crystal	space group	method	result
La6Ir3Se	P2_1/m, No. 11	r2SCAN	avg. Bader charge (La) 1.30 e; avg. Bader charge (Ir) -2.12 e; avg. Bader charge (Se) -1.43 e
FeTi3S6	R-3, No. 148	r2SCAN	avg. Bader charge (Fe) 1.11 e; avg. Bader charge (Ti) 1.75 e; avg. Bader charge (S) -1.06 e
Cs3SnPS7	P-1, No. 2	r2SCAN+rVV10	avg. Bader charge (Cs) 0.83 e; avg. Bader charge (Sn) 1.55 e; avg. Bader charge (P) 1.69 e; avg. Bader charge (S) -0.82 e
Zn2InSbO6	R3	r2SCAN	avg. Bader charge (Zn) 1.35 e; avg. Bader charge (In) 2.02 e; avg. Bader charge (Sb) 3.05 e; avg. Bader charge (O) -1.30 e
Dy3CuGeSe7	P6_3, No. 173	r2SCAN	avg. Bader charge (Dy) 1.90 e; avg. Bader charge (Cu) 0.27 e; avg. Bader charge (Ge) 1.03 e; avg. Bader charge (Se) -1.00 e
LiPbPaS4	Imma	r2SCAN+rVV10	avg. Bader charge (Li) 0.91 e; avg. Bader charge (Pb) 1.07 e; avg. Bader charge (Pa) 2.34 e; avg. Bader charge (S) -1.08 e
C26H30N2NiO4P2S4	P-1	r2SCAN+rVV10	avg. Bader charge (S) -0.95 e
Ba8Bi3Sb2	Cmmm, No. 65	r2SCAN+rVV10	avg. Bader charge (Ba) 1.20 e; avg. Bader charge (Bi) -1.83 e; avg. Bader charge (Sb) -2.07 e
alpha-LiUO2(AsO4)	-	r2SCAN	avg. Bader charge (Li) 0.92 e; avg. Bader charge (U) 3.09 e; avg. Bader charge (As) 2.86 e; avg. Bader charge (O) -1.14 e
RbNpH2Br8	P-1, No. 2	r2SCAN+rVV10	avg. Bader charge (Rb) 0.88 e; avg. Bader charge (Np) 2.14 e; avg. Bader charge (H) 0.19 e; avg. Bader charge (Br) -0.42 e
NaPaTiO5	C2/c	r2SCAN	avg. Bader charge (Na) 0.90 e; avg. Bader charge (Pa) 3.03 e; avg. Bader charge (Ti) 2.25 e; avg. Bader charge (O) -1.24 e
C13H12N2O2	Cc, No. 9	r2SCAN+rVV10	avg. Bader charge (C) 0.29 e; avg. Bader charge (H) 0.11 e; avg. Bader charge (O) -1.23 e; avg. Bader charge (N) -1.30 e
Cr2NbV3(PO4)6	P1, No. 1	r2SCAN+U	avg. Bader charge (Cr) 1.59 e; avg. Bader charge (Nb) 2.97 e; avg. Bader charge (V) 2.08 e; avg. Bader charge (P) 3.90 e; avg. Bader charge (O) -1.49 e
potassium tetrabromopalladate(II)	P4/mmm, No. 123	r2SCAN+rVV10	avg. Bader charge (K) 0.85 e; avg. Bader charge (Pd) 0.44 e; avg. Bader charge (Br) -0.53 e
ZrCoCuAl	F-43m, No. 216	r2SCAN	avg. Bader charge (Zr) 1.44 e; avg. Bader charge (Co) -1.30 e; avg. Bader charge (Cu) -1.13 e; avg. Bader charge (Al) 0.99 e
TbCuB5O10	Ibam, No. 72	r2SCAN+U	avg. Bader charge (Tb) 2.32 e; avg. Bader charge (Cu) 1.29 e; avg. Bader charge (B) 2.44 e; avg. Bader charge (O) -1.58 e
barium metatantalate	Pbam, No. 55	r2SCAN	avg. Bader charge (Ba) 1.67 e; avg. Bader charge (Ta) 3.03 e; avg. Bader charge (O) -1.29 e
C12H13NOS	P2_1, No. 4	r2SCAN+rVV10	avg. Bader charge (C) 0.14 e; avg. Bader charge (H) 0.05 e; avg. Bader charge (O) -1.23 e; avg. Bader charge (N) -1.30 e; avg. Bader charge (S) 0.15 e
MnCoAs2	Pmc2_1, No. 26	r2SCAN	avg. Bader charge (Mn) 0.77 e; avg. Bader charge (Co) 0.24 e; avg. Bader charge (As) -0.51 e
NiPd	Pmma, No. 51	r2SCAN	avg. Bader charge (Ni) 0.29 e; avg. Bader charge (Pd) -0.29 e
CeGdCl3	C2/m	r2SCAN+U	avg. Bader charge (Ce) 0.99 e; avg. Bader charge (Gd) 1.33 e; avg. Bader charge (Cl) -0.77 e
ordered Sr0.75Ca0.25Au	Im-3m, No. 229	r2SCAN	avg. Bader charge (Sr) 1.35 e; avg. Bader charge (Ca) 1.40 e; avg. Bader charge (Au) -1.36 e
K2CoPt2O6	C2/m, No. 12	r2SCAN+U	avg. Bader charge (K) 0.86 e; avg. Bader charge (Co) 1.37 e; avg. Bader charge (Pt) 1.53 e; avg. Bader charge (O) -1.02 e
CrO(SO4)	Pnma	r2SCAN+U	avg. Bader charge (Cr) 2.14 e; avg. Bader charge (S) 4.13 e; avg. Bader charge (O) -1.25 e